transition-state theory on r²SCAN+rVV10 run on low-density amorphous SiO2, one He atom (remark: not checked against measurements; the glass is a bond-switching model; may be far too high, as there is hardly a barrier; uncertain by an order of magnitude or more; a real film may be far more permeable; in some cells what the saddle joins is unconfirmed, or the top is approximate, as no saddle converged) finished: median log10 gas permeability over 5 cells (mol·m⁻¹·s⁻¹·Pa⁻¹, dilute limit, 25 °C) = -12.4, median log10 gas permeability over 5 cells (mol·m⁻¹·s⁻¹·Pa⁻¹, dilute limit, 200 °C) = -12.4, median log10 gas permeability over 5 cells (mol·m⁻¹·s⁻¹·Pa⁻¹, dilute limit, 400 °C) = -12.3, median log10 gas permeability over 5 cells (mol·m⁻¹·s⁻¹·Pa⁻¹, dilute limit, 900 °C) = -12.3
transition-state theory on r²SCAN+rVV10 run on amorphous Ta2O5 with 4.7×10¹⁴ OH/cm², bis(ethylcyclopentadienyl)ruthenium adsorbed on a full inhibitor layer of butanethiol (bound by BuSH + OH* → C4H9S* + H2O; 3.1 per nm²), 1.27 nm² cell (remark: not checked against measurements; one patch of a glass that a learned potential made; the slab has a lower form; with estimated vibrations) finished: Arrhenius Ea for molecular desorption at 250 °C = 0.73 eV, log₁₀ of the Arrhenius prefactor for desorption of the intact molecule, in s⁻¹, at 250 °C = 18.2, log10 of the rate coefficient for molecular desorption in s⁻¹ at 150 °C = 9.5, log10 of the rate coefficient for molecular desorption in s⁻¹ at 250 °C = 11.2, log10 of the rate coefficient for molecular desorption in s⁻¹ at 350 °C = 12.3
r²SCAN+rVV10//rev-vdW-DF2 run on dissociation step *Ti(C6H6)(NH2) → *Ti(NH2) + *C6H6 on the (100) facet of TiN terminated by both N and Ti (remark: this method puts whole depositions too far uphill) finished: reaction energy relative to isolated adsorbed species, without coadsorbate interactions = 1.72 eV
r²SCAN on r²SCAN+rVV10 geometries run on pristine surface of amorphous InGaZnO4, Cl atom (in Cl5Si2; bonded to Si, and to Zn of the surface) of reacted Si2Cl6 (split into Cl5Si2 (on O and Zn) and Cl (on Ga)), coverage 0.86 per nm² (remark: one small patch, and a learned potential made the glass; other products may be lower) finished: Bader atomic charge q(Cl) in the electronic ground state = -0.71 e, final-state Bader charge of Cl, including the core-hole charge = -0.02 e, gain in QTAIM electron population of the adsorbate due to the core hole (exaggerates the charge transfer) = 0.15
PBEsol on r²SCAN geometries run on niobium boride NbB2 (space group P6/mmm), vacancy-mediated migration of Cu, on Nb's site, paired with a vacancy of Nb (remark: not checked against measurements; activation energies built on it missed their lab check) finished: activation energy for migration within the (001) plane = 5.33 eV, upper bound on the migration barrier for three-dimensional diffusion = 8.41 eV, highest saddle-point energy for solute jumps, relative to the most stable solute–vacancy pair = 5.33 eV
r²SCAN ΔSCF on r²SCAN+rVV10 geometries run on clean (-111)-oriented monoclinic HfO2 surface, Cl atom (bonded to 3 Hf of the surface) of the adsorbed product of the step HfCl3* → HfCl2* + Cl* (earlier: HfCl4 dissociates at its bond to Cl), coverage 0.76 per nm² (remark: not checked against measurements; the product may have lower forms) finished: Cl 2p3/2 core-electron binding energy shift (ΔCEBE) relative to Cl bound to Hf in an isolated HfCl4 molecule = -2.35 eV, Cl 2p3/2 BE shift, initial-state part (reference: Cl bonded to Hf in gas-phase HfCl4) = -0.96 eV, final-state relaxation contribution to the Cl 2p3/2 chemical shift from chlorine bonded to hafnium in the free HfCl4 molecule = -1.39 eV
r²SCAN+rVV10 run on a-HfSiO4, reaction Si-O + H2O → Si-OH + H-O of one molecule with one Si-O bond, at one 1.62 Å bond picked as typical, with the attacked Si bonded to 4 O, and the leaving O to 2 Si at an angle of 140° to the bond, with the molecule beside it, before it reacts (remark: a learned potential made the glass; other bonds change too) finished: Bader charge on Si at the site of attack = 3.26 e, partial charge (Bader) on the leaving O = -1.64 e, Bader charge q of the O from the incoming molecule = -1.29 e, Bader effective charge of the H atom that undergoes transfer = 0.66 e
HSE06//r²SCAN+rVV10 run on Si0.5Ge0.5(100)-(2×1), one H per dimer atom, with 4.9 HF nm⁻² adsorbed, removal of one surface atom as SiF4(g), 1.23 nm² cell (remark: not checked against measurements; a rebuilt layer, which a real surface needn't reach; an upper bound; one random arrangement of the alloy) finished: energy cost of removal at the easiest site found, with any ligands abstracted from the surface = 2.06 eV
ωB97M-V//ωB97X-D3(BJ) run on gas-phase dissociative electron attachment e⁻ + InMe2(AsH3) → InMe(AsH3)⁻ + CH3 (remark: not checked against measurements) finished: Eth (thermochemical, 0 K) = 1.09 eV
transition-state theory on r²SCAN+rVV10 (no better than guessing on published processes) run on bare W(110) versus amorphous HfO2 with 6.7 OH per nm², initial uptake of tetrakis(dimethylamido)hafnium after the inhibitor acetylacetone (enol) (100 Pa; a full layer wherever it stays), precursor at 10 Pa (remark: this method missed its lab check on sticking probabilities; first steps on ideal surfaces, not a film's selectivity; one patch of a glass that a learned potential made; the limits are for a further step that takes 1 s or no time; this approach missed its lab check on selectivity; uptake on HfO2 may be too low; uptake on W(110) may be too high) finished: lower limit of log10 of the uptake-rate ratio W(110)/HfO2 at 150 °C = -7.4, lower limit of log10 of the uptake-rate ratio W(110)/HfO2 at 250 °C = -6.0, lower limit of log10 of the uptake-rate ratio W(110)/HfO2 at 350 °C = -5.1, upper limit of the log10 uptake-rate ratio W(110)/HfO2 at 150 °C = -0.6, upper limit of the log10 uptake-rate ratio W(110)/HfO2 at 250 °C = 2.2, upper limit of the log10 uptake-rate ratio W(110)/HfO2 at 350 °C = 3.7
HSE06 + one-dimensional multiphonon theory run on Si2N2O (space group Cmc2_1), V_{Si} defect, net spin 1 μB at charge -1 and 0 μB at charge -2, in a metastable form at charge -2 (remark: one charge is never the lowest (negative U); the carrier changes its orbital on the way; from an extrapolated curve; other routes probably dominate; such values missed their lab check badly, and real capture can be far faster) finished: hole-capture cross section of the -2 charge state at room temperature, direct multiphonon process = 1.2e-16 cm², hole-capture cross section of the -2 charge state at 150 K, direct multiphonon process = 1.7e-16 cm², hole-capture cross section of the -2 charge state at 450 K, direct multiphonon process = 1.6e-16 cm², nonradiative hole capture coefficient at room temperature, direct multiphonon emission, for a centre initially in charge state -2 = 9.4e-10 cm³/s, Ea of the hole-capture cross-section σp(T) around 300 K (initial charge state q = -2) = 0.01 eV
ωB97M-V//ωB97X-D3(BJ) run on the gas-phase dissociative electron attachment e⁻ + V(vinyl)Cl3 → VCl3 + C2H3⁻ (remark: not checked against measurements; unsure, as CCSD(T) disagrees) finished: Eth (thermochemical, 0 K) = 1.27 eV
r²SCAN + T-matrix and Boltzmann transport run on cubic AlP, N_{P} defect, neutral (remark: this method missed its lab check) finished: lattice thermal conductivity at room temperature for a defect concentration of 1 × 10¹⁷ cm⁻³ = 106 W/m·K, lattice thermal conductivity at room temperature for a defect concentration of 1 × 10¹⁸ cm⁻³ = 105 W/m·K, lattice thermal conductivity at room temperature for a defect concentration of 1 × 10¹⁹ cm⁻³ = 98.7 W/m·K, lattice thermal conductivity at room temperature for a defect concentration of 1 × 10²⁰ cm⁻³ = 71.2 W/m·K, κ_lat(300 K) at a defect concentration of 1×10²¹ cm⁻³ = 35.1 W/m·K
RPBE//rev-vdW-DF2 run on O2 adsorbed on Ru(0001) precovered with 2.5 acac per nm², 1.59 nm² cell, acac: acetylacetonate (remark: the same calculation in rev-vdW-DF2 missed its lab check on clean surfaces; an adsorbed state may be short-lived) finished: adsorbate binding energy (negative = attractive) = -1.49 eV
HSE06 on r²SCAN geometries run on amorphous Ga-Zn oxide (Ga:Zn = 5:1), Ga atom (with a share of the trapped electrons; neighbours O at 1.86, 1.95 and 1.96 Å; H at 1.90 Å; nearest metal Ga at 2.48 Å; 1.52 Å from the defect) at an O vacancy holding one H (charge -1; as H on metal; the missing O was bonded to 3 Ga; nearest metals Ga at 1.5 Å, Ga at 1.7 Å, Ga at 2.1 Å, Ga at 3.2 Å and Ga at 3.4 Å) (remark: such values missed their lab check; a learned potential made the glass; metals trap two of the electrons, and in HSE06 such forms are almost never as stable as charge +1; the sign means little, as η is near 1) finished: ⁷¹Ga NMR quadrupolar coupling parameter C_Q = 23.7 MHz, asymmetry parameter η of the electric field gradient tensor = 0.93
HSE06 run on monoclinic ZrO2 (space group P21/c), W on Zr's site, net spin 0 μB at charge +2 and 1 μB at charge +1 (remark: the host also self-traps holes; such barriers missed their lab check, and real ones can be far lower) finished: classical h⁺ capture barrier (CCD curve crossing, q_initial = +1) = 1.38 eV, Eb (Marcus), hole capture, q = +1 = 1.15 eV
TASK on r²SCAN geometries run on GaN (P63mc) with S on 2.08% of the N sites (9.2×10²⁰ cm⁻³), periodic array of neutral dopants, at the undoped r2SCAN lattice, no spin-orbit coupling (remark: not checked against measurements) finished: energy shift of the top of the valence band on doping, with the cores of the host atoms lined up = -0.034 eV, band-unfolding weight of the VBM state = 98 %, S share of the VB edge = 1.0 %, change in CBM energy due to doping, with the host atom cores as reference = -0.025 eV, spectral weight retained by the conduction band edge = 98 %, proportion of the CBM wavefunction residing on S = 0.7 %
PBE0-D3(BJ)//ωB97X-D3(BJ) run on gas-phase dissociative ionization e⁻ + MoCl4(NEt2) → MoCl3(NEt2) + Cl⁺ + 2 e⁻ (remark: not checked against measurements) finished: Eth (thermochemical, 0 K) = 15.34 eV
LC-ωPBE-D3(BJ)/SMD//B3LYP-D4 run on the aqueous cleavage of the Ge-Si bond of GeHF2-SiH3 (a cluster model of SiGe) by OH⁻, 3 further explicit waters, etchant at 1 mol/L, associative path (remark: this method missed its lab check; rough, as its top isn't a saddle; ωB97M-V's barriers for Ge and SiGe are far above those from measured etch rates) finished: maximum Gibbs energy rise from the reactants or any minimum to a later transition state at 25 °C = 144.1 kJ mol⁻¹, log10 of the Eyring rate constant per bond (s⁻¹) at 25 °C and 1 M etchant = -12.4
B3LYP-D4/C-PCM run on second transition state in the aqueous cleavage of the Si-N bond of SiCl(OH)2-NHSiH3 (a cluster model of nitride with leftover Cl) by water, 3 further explicit waters, in pure water, associative path; at this point: H transfer finished: Si–N_LG distance (LG: leaving group) = 1.722 Å, absolute value of the imaginary frequency = 366 cm^-1
DD-r²SCAN run on α-Al2O3, C_{Al}–C_{Al} complex, in its lowest form at each charge (remark: the supercell may bias an open shell's anisotropy; not checked against measurements) finished: lowest principal value of the force dipole tensor at defect charge q = +4, Fermi level at the top of the valence band (positive when it dilates the crystal) = -9.4 eV, P2 (principal elastic dipole components ordered P1 ≤ P2 ≤ P3, positive = expansive), q = +4, EF = E_VBM = -4.6 eV, elastic dipole tensor, max. principal value (q = +4, EF at VBM, > 0 for expansion) = 49.4 eV
harmonic transition-state theory on RPBE//rev-vdW-DF2 run on Zn–C2H5 bond cleavage in adsorbed Zn(C2H5) to give adsorbed fragments on Mo(110) finished: log10 of the forward rate constant in s⁻¹ at 200 °C = 5.2, log10 of the forward rate constant in s⁻¹ at 300 °C = 6.4, log10 of the forward rate constant in s⁻¹ at 400 °C = 7.1, log10 of the backward rate constant in site⁻¹ s⁻¹ at 300 °C and unit coverages = 5.6
HSE06 run on near-interfacial V_O defect with one N atom added, a-Al2O3 on a-In3GaZn2O8, 2.6 Å into the amorphous In3GaZn2O8 from interface 1 (remark: one site in one model; this method missed its lab check) finished: Fermi contact coupling of 14N at the atom carrying the most spin, charge state +3 = 24.9 MHz
ωB97M-V/SMD//B3LYP-D4 run on second transition state in the aqueous cleavage of the Si-H bond of Si(SiH3)(OH)2-H (a cluster model of silicon) by HF2⁻, 3 further explicit waters, etchant at 1 mol/L, associative path; at this point: Si-H breaks and H transfer finished: Wiberg bond index of the Si–H bond to the leaving group = 0.36, IAO net charge q(Si) of the central atom = 1.46 e, IAO atomic charge on the departing H atom = -0.34 e
rev-vdW-DF2 run on gaseous Er(C11H20NO2)3 (C11H20NO2 has SMILES COCCN=C(C)C=C([O-])C(C)(C)C), from the crystal with space group P-1, 2 formula units per primitive cell finished: molecular dipole moment = 2.90 D, mean Er-O bond length = 2.274 Å, mean Er-N bond length = 2.454 Å
PBEsol on rescaled r²SCAN geometries run on W (space group Im-3m), free-standing 1.19 nm thick (111) film, 13 atomic layers (remark: this method missed its lab check on elements' work functions) finished: work function = 4.21 eV
ωB97M-V/C-PCM//B3LYP-D4 with no outer waters run on the aqueous half-reaction [Mn(OH)(H2O)5]²⁺ + H⁺ + e⁻ ⇌ [Mn(H2O)6]²⁺ (remark: the same calculation in ωB97M-V/SMD missed its lab check) finished: standard electrode potential relative to the standard hydrogen electrode (SHE) = 1.93 V
PW6B95-D3(BJ)//ωB97X-D3(BJ) run on reactant complex of the gas-phase reaction Hf(CH3O)3Cp + SiH3NHSiH3 → Hf(N(SiH3)2)(CH3O)3 + CpH, singlet; second reactant: a molecular model of an imide bridge; surface modeled: silicon nitride (remark: not checked against measurements) finished: relative enthalpy ΔH at 298 K (isolated reactants taken as zero) = -31.2 kJ mol⁻¹
r²SCAN run on diamond cubic Si (space group Fd-3m), Bi on Si's site next to interstitial Si, charge +1, Cs symmetry, atom: the defect's Si, with 6 Si and 1 Bi as neighbours finished: maximum eigenvalue of the atom's 3×3 on-site Hessian block (all other atoms frozen) = 10.7 eV/Å², second-largest eigenvalue of the single-atom Hessian (all other atoms frozen) = 7.44 eV/Å², lowest eigenvalue of the single-atom Hessian (all other atoms frozen) = 6.09 eV/Å²
optB88-vdW//rev-vdW-DF2 run on AlI + H → Al + HI (all species adsorbed on Cu(111)) (remark: this method puts whole depositions too far uphill) finished: reaction energy relative to isolated adsorbed species, without coadsorbate interactions = 1.80 eV
r²SCAN+rVV10 run on h-BN, Mg_{B} defect finished: Bader charge of the Mg atom in charge state +1 = 1.72 e, Bader charge of the Mg atom in charge state 0 = 1.71 e, Bader charge of the Mg atom in charge state -1 = 1.70 e
transition-state theory on PBE0-D3(BJ) on r²SCAN+rVV10 geometries run on amorphous SiBCN with 8% H (modelled as Si28B24N54C8H10), one He atom (remark: not checked against measurements; the glass is a bond-switching model; uncertain by an order of magnitude or more; a real film may be far more permeable) finished: median log10 gas permeability over 5 cells (mol·m⁻¹·s⁻¹·Pa⁻¹, dilute limit, 25 °C) = -17.4, median log10 gas permeability over 5 cells (mol·m⁻¹·s⁻¹·Pa⁻¹, dilute limit, 200 °C) = -15.8, median log10 gas permeability over 5 cells (mol·m⁻¹·s⁻¹·Pa⁻¹, dilute limit, 400 °C) = -15.0